Computed values

* rhombohedral lanthanum aluminum oxide, nearest-neighbor Mg$_\text{Al}$–Hf$_\text{Al}$ pair, charge 0, atom: Mg with 6 O at 1.95 to 2.01 Å, part of the defect: DFT-r2SCAN Bader charge of Mg (ground state) 1.66 e